Task: estimate the DFT (r2SCAN) result for a substitutional Mg impurity at the Al site (Mg_Al) (site 1 of 2) in D022 Al₃Nb (1 out of 27).
Answer: density of states N(E) averaged over approximately E_F ± 0.4 eV 0.207 states/eV per atom

Q: What does MACE-MPA-0 (machine-learned potential) give for a neutral Al vacancy (V_Al) (next to 6 Al, 4 Ti and 2 Zr) in monoclinic Al₅Ti₂Zr (C2/m, #12) (32-atom supercell, referenced to the pure elements)?
A: The formation energy is 2.3 eV.